{"compound": "Zr4N", "space_group": "Cmce", "system": "(110) surface, 8.4 Å film", "method": "HSE06", "remark": "doubtful: it includes the strain energy of another functional's geometry", "E_surf [J/m^2]": 2.42}
{"compound": "TiCoNi2Si2 (titanium cobalt nickel silicide)", "space_group": "P21/m", "system": "(100) face, 11.4 Å film", "method": "PET-OMat-S (machine-learned potential)", "E_surf [J/m^2]": 1.86}
{"compound": "Mg-La-Pt compound Mg2LaPt", "space_group": "Cmcm", "system": "(010) face, 5.2 Å film", "method": "PET-OMAD-S (machine-learned potential)", "E_surf [J/m^2]": 0.80}
{"compound": "Au-Sn compound AuSn", "space_group": "P4/mmm", "system": "(110) face, 19.5 Å film", "method": "PET-OMat-S (machine-learned potential)", "E_surf [J/m^2]": 0.39}
{"compound": "CuGe2P3", "space_group": "Imm2", "system": "(100) surface, 7.6 Å film", "method": "PBEsol", "E_surf [J/m^2]": 0.86}
{"compound": "(10-11)-oriented SrAs2O6 surface", "space_group": "P63/mcm", "system": "5.9 Å film", "method": "PBEsol", "E_surf [J/m^2]": 0.84}
{"compound": "Ti-Au compound TiAu2", "space_group": "I4/mmm", "system": "(101) face, 15.8 Å film", "method": "WC", "remark": "doubtful: it includes the strain energy of another functional's geometry", "E_surf [J/m^2]": 2.09}
{"compound": "Rh4NiIn5", "space_group": "P4/mmm", "system": "(110) surface, 4.4 Å film", "method": "r²SCAN+rVV10", "E_surf [J/m^2]": 1.56}
{"compound": "Y2Ge3 (yttrium germanide)", "space_group": "Immm", "system": "(001) face, 4.2 Å film", "method": "PET-OMat-S (machine-learned potential)", "E_surf [J/m^2]": 1.44}
{"compound": "ZrNb3CN3", "space_group": "P3m1", "system": "(11-20) surface, 4.6 Å film", "method": "PET-OMat-S (machine-learned potential)", "E_surf [J/m^2]": 2.33}
{"compound": "ZrPtSi", "space_group": "P63mc", "system": "(10-10) surface, 14.6 Å film", "method": "HSE12s", "remark": "doubtful: it includes the strain energy of another functional's geometry", "E_surf [J/m^2]": 2.31}
{"compound": "Ir2NiO6 (iridium nickel oxide)", "space_group": "P42/mnm", "system": "(100) face, 4.4 Å film", "method": "PBEsol", "remark": "doubtful", "E_surf [J/m^2]": 1.74}
{"compound": "(010)-oriented B19′ TiPd surface", "system": "9.0 Å film", "method": "r2SCAN", "E_surf [J/m^2]": 1.94}
{"compound": "Ta-Pt compound Ta8Pt", "space_group": "Fmmm", "system": "(001) face, 13.6 Å film", "method": "HSE03", "remark": "doubtful: it includes the strain energy of another functional's geometry", "E_surf [J/m^2]": 3.00}
{"compound": "ErCuGe", "space_group": "P63mc", "system": "(11-20) surface, 4.2 Å film", "method": "SevenNet-l3i5 (machine-learned potential)", "remark": "doubtful", "E_surf [J/m^2]": 1.40}
{"compound": "YbNi2P2", "space_group": "I4/mmm", "system": "(100) surface, 5.8 Å film", "method": "PBEsol", "E_surf [J/m^2]": 1.69}
{"compound": "FeZn", "space_group": "P4/mmm", "system": "(101) surface, 10.5 Å film", "method": "HSE06", "remark": "doubtful: it includes the strain energy of another functional's geometry", "E_surf [J/m^2]": 1.47}
{"compound": "(11-20)-oriented Li2HCl surface", "space_group": "R-3m", "system": "15.0 Å film", "method": "LDA", "remark": "doubtful: it includes the strain energy of another functional's geometry", "E_surf [J/m^2]": 0.41}
{"compound": "Hf5TiN5", "space_group": "C2/m", "system": "(100) surface, 14.1 Å film", "method": "PBEsol", "E_surf [J/m^2]": 3.15}
{"compound": "La3Co3Sb", "space_group": "P63/m", "system": "(0001) surface, 10.6 Å film", "method": "HSE06", "remark": "doubtful: it includes the strain energy of another functional's geometry", "E_surf [J/m^2]": 1.24}
{"compound": "(100)-oriented YBO2Se surface", "space_group": "Cmc21", "system": "8.4 Å film", "method": "SevenNet-0 (machine-learned potential)", "E_surf [J/m^2]": 0.34}
{"compound": "(11-20)-oriented NiTeS2 surface", "space_group": "R-3m", "system": "6.8 Å film", "method": "r2SCAN", "E_surf [J/m^2]": 0.44}
{"compound": "Ir-Pt compound Ir3Pt", "space_group": "P4/mmm", "system": "(110) face, 3.8 Å film", "method": "r2SCAN", "E_surf [J/m^2]": 2.82}
{"compound": "Pd5Au7", "space_group": "C2/m", "system": "(100) surface, 19.3 Å film", "method": "EAM (force field)", "E_surf [J/m^2]": 1.28}
{"compound": "Fe-Co compound Fe4Co", "space_group": "Fmmm", "system": "(010) face, 4.0 Å film", "method": "PBEsol", "E_surf [J/m^2]": 2.76}
{"compound": "(110)-oriented Heusler Rh2CuSn surface", "space_group": "Fm-3m", "system": "6.5 Å film", "method": "PBEsol", "E_surf [J/m^2]": 1.80}
{"compound": "Hf-Co-Al compound HfCoAl2", "space_group": "Cmcm", "system": "(001) face, 13.2 Å film", "method": "HSE06", "remark": "doubtful: it includes the strain energy of another functional's geometry", "E_surf [J/m^2]": 2.19}
{"compound": "Mo-Ni-Cu compound MoNiCu", "space_group": "P-6m2", "system": "(11-20) face, 8.2 Å film", "method": "HSE06", "remark": "doubtful: it includes the strain energy of another functional's geometry", "E_surf [J/m^2]": 2.63}
{"compound": "Sr-Pt-In compound Sr2PtIn6", "space_group": "P-3m1", "system": "(10-10) face, 11.4 Å film", "method": "PBEsol", "E_surf [J/m^2]": 0.58}
{"compound": "Pt-Zn compound Pt3Zn2", "space_group": "R-3m", "system": "(0001) face, 10.6 Å film", "method": "LDA", "remark": "doubtful: it includes the strain energy of another functional's geometry", "E_surf [J/m^2]": 1.71}
{"compound": "CdHg2Te3", "space_group": "I-4m2", "system": "(100) surface, 6.9 Å film", "method": "HISS", "remark": "doubtful: it includes the strain energy of another functional's geometry", "E_surf [J/m^2]": 0.22}
{"compound": "Bi-Pd compound Bi2Pd", "space_group": "Fm-3m", "system": "(110) face, 9.5 Å film", "method": "HSE06", "remark": "doubtful: it includes the strain energy of another functional's geometry", "E_surf [J/m^2]": 0.57}